First-principles data

With r2SCAN+rVV10, we obtain for RbHg2Se2I [Cmcm] a heat of formation of -0.66 eV per atom.
Calculations on CaNiCu [Imma] with r2SCAN yield a heat of formation of -0.11 eV per atom.
Calculations on BaCuCr2O8 [P-1] with r2SCAN yield a heat of formation of -1.98 eV per atom.
Calculations on Mg5Au4Bi [P4/mmm] with r2SCAN yield a heat of formation of -0.50 eV per atom.
Calculations on Zr₁₀MnSb₅ [No. 97] with r2SCAN yield a heat of formation of -0.71 eV per atom.
Calculations on ScTiCu₄Al₂ [No. 123] with r2SCAN yield a heat of formation of -0.40 eV per atom.
With r2SCAN, we obtain for Ca2CuGa7 [P-4m2] a heat of formation of -0.42 eV per atom.
With r2SCAN, we obtain for Ba₂Pd₄AlSn [No. 164] a heat of formation of -0.72 eV per atom.
With r2SCAN+rVV10, we obtain for Fr₂NaPmCl₆ [No. 225] a heat of formation of -2.50 eV per atom.
Calculations on VO₂Te [No. 12] with r2SCAN+U yield a heat of formation of -1.51 eV per atom.
Calculations on Sc₆C₃P [No. 11] with r2SCAN yield a heat of formation of -0.79 eV per atom.
Calculations on Na₂AcPaSe₄ [No. 10] with r2SCAN+rVV10 yield a heat of formation of -1.71 eV per atom.
With r2SCAN, we obtain for Eu₂IrH₅ [No. 107] a heat of formation of -0.68 eV per atom.
Calculations on CaLa₅ [No. 123] with r2SCAN yield a heat of formation of 0.00 eV per atom.
Calculations on Sc₆Se₅ [No. 12] with r2SCAN yield a heat of formation of -1.61 eV per atom.
With r2SCAN, we obtain for PdAg2Au8 [C2/m] a heat of formation of -0.07 eV per atom.